First-principles data

| formula | system | method | remark | defect level (+2/+1) above E<sub>V</sub> of a-HfO<sub>2</sub> [eV] | (+2/+1) charge transition level below the CBM of amorphous HfO<sub>2</sub> [eV] | defect level (+2/+1) above E<sub>V</sub> of a-SiO<sub>2</sub> [eV] | (+2/+1) charge transition level below the CBM of amorphous SiO<sub>2</sub> [eV] |
|---|---|---|---|---|---|---|---|
| C replacing Hf near the interface of an amorphous HfO<sub>2</sub> layer on amorphous SiO<sub>2</sub> | 0.1 Å into the amorphous SiO2 from interface 2, at a site bonded to 7 O | HSE06 hybrid DFT | one site in one model; a metastable level; includes a wider rearrangement of the stack; involves a charge at which the stack's own anions bond to each other; not converged with the cell's size; its depth differs with its charge; this method missed its lab check | 1.54 | 4.02 | 2.00 | 5.47 |